Computed values

Sn4Ni4Dy3 (No. 71) / DFT (r2SCAN) / energy of the cheapest swap of two unlike atoms: 1.04 eV